Computed values

- Bi2SrO6 [P63/mcm], neutral Bi monovacancy (V_Bi), 36-atom simulation cell: PBEsol+SOC net spin moment of the cell 5.006 μB, largest spin moment on one atom 0.685 μB, largest orbital moment on one atom, in size 0.003 μB
- Ga2MnS3Te [P1], Zn substituting for Ga (Zn_Ga) (site 1 of 2), 1/10 substitution: r2SCAN+rVV10 net spin moment of the cell 24 μB, largest spin moment on one atom 4.334 μB
- lanthanum oxyorthosilicate [P21/c], B substituting for Si (B_Si), 1/4 substitution: Hartree-Fock net spin moment of the cell 1 μB, largest spin moment on one atom 0.728 μB
- tribarium silicate [I4/mcm], Ge substituting for O (Ge_O) (next to 6 Ba), 1/20 substitution: rVV10 net spin moment of the cell 2.002 μB, largest spin moment on one atom 0.602 μB
- Zn3CdO4 [R-3m], neutral Zn monovacancy (V_Zn) (site 1 of 2), 32-atom simulation cell: r2SCAN net spin moment of the cell 2 μB, largest spin moment on one atom 0.170 μB
- FrRb2Br3 [P-3m1], neutral Fr vacancy, 24-atom cell: LDA (remark: doubtful: the moment doesn't fit the electron count, so bands are partly filled on this k-mesh) net spin moment of the cell 0.759 μB, largest spin moment on one atom 0.088 μB
- VMgO3 [Cmcm], Au substituting for vanadium (Au_V), 25% Au doping: HLE17 net spin moment of the cell 2 μB, largest spin moment on one atom 1.069 μB
- Cs2CaCl2I2 [I4/mmm], Te substituting for I, 1 in 10: TM net spin moment of the cell 1 μB, largest spin moment on one atom 0.448 μB
- Sr3CaFe4O12 [Amm2], neutral Sr vacancy (site 3 of 3), 40-atom cell: PBEsol (remark: doubtful) net spin moment of the cell 26.13 μB
- Ba4Ta2O9 [P63/m], Ca substituting for Ta, 1 in 4: PBEsol net spin moment of the cell 3 μB, largest spin moment on one atom 0.813 μB
- bismuth monobromide [P-1], Sn substituting for Bi (Sn_Bi) (site 3 of 4), 1/16 substitution: rVV10 (remark: doubtful) net spin moment of the cell 0.333 μB, largest spin moment on one atom 0.071 μB
- MgScInS4 [Imma], As substituting for S (next to 1 In, 2 Mg and 1 Sc), 1 in 16: LDA (remark: doubtful) net spin moment of the cell 0.251 μB, largest spin moment on one atom 0.076 μB
- HfCuKS3 [Cmcm], neutral Cu-on-Hf antisite (Cu_Hf), 36-atom simulation cell: PBEsol (remark: doubtful) net spin moment of the cell 0.279 μB, largest spin moment on one atom 0.089 μB
- TlHgInCl6 [P312], neutral Li interstitial, 27-atom cell: TASK (remark: doubtful) net spin moment of the cell 1.002 μB, largest spin moment on one atom 0.168 μB
- SnHfMg4O8 [F-43m], Sb substituting for Sn (Sb_Sn), 1/4 substitution: r2SCAN+D3(BJ) net spin moment of the cell 1 μB, largest spin moment on one atom 0.143 μB
- layered lithium chromium oxide [R-3m], F substituting for O (F_O), 1/14 substitution: r2SCAN (remark: not the ground state) net spin moment of the cell 22 μB, largest spin moment on one atom 3.149 μB
- VSc3O6 [R-3], Zr substituting for Sc (Zr_Sc), 16.7% Zr doping: OFR2 net spin moment of the cell 5 μB, largest spin moment on one atom 2.287 μB
- ZrRa2O4 [I4/mmm], neutral Zr monovacancy (V_Zr), 35-atom simulation cell: PBEsol net spin moment of the cell 4 μB, largest spin moment on one atom 0.577 μB
- Fe2MgBa3O9 [P-3m1], neutral O monovacancy (V_O) (next to 2 Fe), 30-atom simulation cell: r2SCAN+rVV10 net spin moment of the cell 0.000 μB, largest spin moment on one atom 2.977 μB
- copper(I) tetracyanoborate [P-43m], Ni substituting for B (Ni_B), 1/4 substitution: optB88-vdW net spin moment of the cell 1 μB, largest spin moment on one atom 0.168 μB
- H-type lanthanum disilicate, neutral Si monovacancy (V_Si) (site 1 of 4), 44-atom simulation cell: r2SCAN net spin moment of the cell 2 μB, largest spin moment on one atom 0.662 μB
- Ti2WHfO8 [C2/m], neutral interstitial Li atom (Li_i), 36-atom simulation cell: HSE03 net spin moment of the cell 7 μB, largest spin moment on one atom 0.815 μB
- Ti2Si5C7 [R3m], P substituting for Si (site 2 of 5), 20% P: r2SCAN (remark: doubtful: the moment doesn't fit the electron count, so bands are partly filled on this k-mesh) net spin moment of the cell 0.847 μB, largest spin moment on one atom 0.360 μB
- MnSr2Si2O7 melilite, neutral Sr-on-Mn antisite (Sr_Mn), 48-atom simulation cell: r2SCAN net spin moment of the cell 15 μB, largest spin moment on one atom 4.177 μB